With PBE, we obtain for TiPd2Zn (space group P4/mmm) (remark: doubtful: the k-mesh, or the interpolation on it, may be too coarse) an average DOS within approximately ±0.2 eV of the Fermi level of 0.948 states/eV per atom and an average band velocity magnitude at EF of 2.642 10⁵ m/s.
With PBE+D3(BJ), we obtain for ReMoS2Se2 (space group P-6m2) an average DOS within approximately ±0.2 eV of the Fermi level of 0.462 states/eV per atom, a degree of spin polarisation around EF of 11.77 % and a largest local magnetic moment (spin contribution) of 0.371 Bohr magnetons.
With WC, we obtain for MnCuP (space group P4/nmm) (+2.4% uniaxial strain along [100]) an average DOS within approximately ±0.2 eV of the Fermi level of 0.258 states/eV per atom and a largest local magnetic moment (spin contribution) of 3.117 Bohr magnetons.
Calculations on Pb4C3Ge (space group P-4m2) (-1.5% biaxial strain in the (001) plane) with PBEsol (remark: doubtful) yield an average DOS within approximately ±0.2 eV of the Fermi level of 0.188 states/eV per atom and a strain energy Es of 2.985 meV per atom.
With r2SCAN, we obtain for YAl3 (space group Fm-3m) an average DOS within approximately ±0.2 eV of the Fermi level of 0.549 states/eV per atom.
With LDA, we obtain for iridium monosilicide (space group Pm-3m) an average DOS within approximately ±0.2 eV of the Fermi level of 1.109 states/eV per atom and an average band velocity magnitude at EF of 3.394 10⁵ m/s.
Calculations on a sheet of NbZrS2Te2 (+1.2% biaxial strain in its plane) with r2SCAN yield an average DOS within approximately ±0.2 eV of the Fermi level of 0.569 states/eV per atom, a strain energy Es of 2.395 meV per atom and a mean in-plane 2D stress (positive = tensile) of 0.881 N/m.
Calculations on PdPt3Si4 (space group Pm) (+1.5% uniaxial strain along [100]) with PBE yield an average DOS within approximately ±0.2 eV of the Fermi level of 0.241 states/eV per atom.